DFT results

Formula  Space group  System  Functional  Remark  ⁶⁹Ga nuclear quadrupole coupling eQV_zz/h [MHz]  Integrated spin magnetization in the atom's Voronoi volume [electrons]
wurtzite gallium(III) nitride  P6<sub>3</sub>mc  Cr<sub>Ga</sub> defect, charge 0, spin 3/2, about C1 symmetry, nucleus: Ga with 4 N at 1.94 to 1.96 Å, 3.16 Å from the atom with the most spin  PBEsol on HSE06 geometries  -  6.13  0.007
indium gallium zinc oxide (InGaZnO<sub>4</sub>)  P2/m  (N<sub>O</sub>–Li<sub>Zn</sub>) defect complex, Ga and Zn ordered in rows, charge +1, spin 1/2, on the O site with 2 Ga and 2 Zn at a mean 2.03 Å, about C1 symmetry, nucleus: Ga with 3 O at 1.82 to 1.84 Å and 1 N at 1.90 Å, 1.9 Å from the atom with the most spin  r2SCAN on HSE06 geometries  this charge is never the stable one  12.2  0.000
beta-gallia  -  N<sub>O</sub> defect, charge +2, spin 1/2, on the O site with 3 Ga at a mean 1.91 Å, about C1 symmetry, nucleus: Ga with 3 O at 1.81 to 1.84 Å and 1 N at 1.95 Å, 1.95 Å from the atom with the most spin  DD-PBE0 on HSE06 geometries  -  20.0  0.000